Simulation summary

With r²SCAN, we obtain for Mn3Co4Ge2 in P-3m1 an elastic constant C13 of 65.24 GPa, an elastic constant C33 of 339.8 GPa, an elastic constant C44 of 77.40 GPa, a largest spin moment on one atom of 3.408 μB, a Poisson's ratio (Hill average) of 0.254 and a longitudinal speed of sound in a polycrystal of 5.422 km/s.